Computed values

(100)-oriented Nd₃ZnN surface (Pm3̄m) / RPBE (remark: on the Nd2N side of (100), next to Nd) / E_a(H₂(g) dissociative adsorption, RPBE): 0.186 eV / DFT-RPBE H₂ dissociation barrier relative to the adsorbed molecule: 0.28 eV / DFT-RPBE transition state energy for dissociative chemisorption of H₂: 0.19 eV / final-state energy E_FS for H₂ dissociation (adjacent fragments, RPBE): -0.90 eV
(112)-oriented Ti₂Si₃ surface (Pmmn) / RPBE (remark: on (112), next to Ti) / E_a(H₂(g) dissociative adsorption, RPBE): 0.27 eV / DFT-RPBE H₂ dissociation barrier relative to the adsorbed molecule: 0.49 eV / DFT-RPBE transition state energy for dissociative chemisorption of H₂: 0.27 eV
FeCo5Al4 (P4/mmm), (110) surface / RPBE (remark: on (110), nearest to Co) / E_a(H₂(g) dissociative adsorption, RPBE): 0.14 eV / DFT-RPBE transition state energy for dissociative chemisorption of H₂: 0.14 eV
Nd3Se4 (I-43d), (211) surface / RPBE (remark: on the first side of (211), next to Nd) / E_a(H₂(g) dissociative adsorption, RPBE): 0.257 eV / DFT-RPBE transition state energy for dissociative chemisorption of H₂: 0.26 eV / final-state energy E_FS for H₂ dissociation (adjacent fragments, RPBE): -0.90 eV